First-principles data

At the r2SCAN meta-GGA level, trigonal MgS3Te3Zn5 (P3m1, #156) shows a lattice parameter a of 4.093 Å and a cell parameter along the c axis of 20.34 Å.

At the DFT (PBEsol) level, ZnGeN2 (I-42d) shows a lattice parameter a of 4.543 Å and a cell parameter along the c axis of 8.765 Å.

According to r2SCAN meta-GGA, substitutional Mo on the vanadium site in cubic VW (Pm-3m, #221) (1-in-16 replacement) has a lattice parameter a of 3.072 Å, an average bond length at the dopant site (8 nearest neighbors) of 2.675 Å and a ΔV/V (per-atom volumes) of 0.582 %.

At the DFT (PBEsol) level, a (110) thin film of NbTi (approximately 10 Å thick) shows a lattice parameter a of 2.903 Å, a cell length b of 4.828 Å, a mean distance to the closest neighbouring atom of 2.728 Å and a vertical distance between the top and bottom atoms of 7.178 Å.

According to r2SCAN meta-GGA, substitutional Au on the Cu site in Heusler AlCu2Hf (1-in-16 replacement) has a lattice parameter a of 6.190 Å, an average bond length at the dopant site (8 nearest neighbors) of 2.747 Å and a ΔV/V (per-atom volumes) of 1.481 %.

According to r2SCAN meta-GGA, Sr substituting for Ba in NaBaNb2O6 (P4/mmm) (25% Sr) has a lattice parameter a of 5.683 Å, a cell parameter along the c axis of 4.025 Å, an average bond length at the dopant site (12 nearest neighbors) of 2.803 Å and a ΔV/V (per-atom volumes) of -0.647 %.

According to r2SCAN meta-GGA, orthorhombic Ga2Se3 has a lattice parameter a of 3.856 Å, a cell length b of 11.65 Å and a cell parameter along the c axis of 5.633 Å.

According to r2SCAN meta-GGA, cubic Ba2O6SnTi (Fm-3m, #225) has a lattice parameter a of 8.124 Å.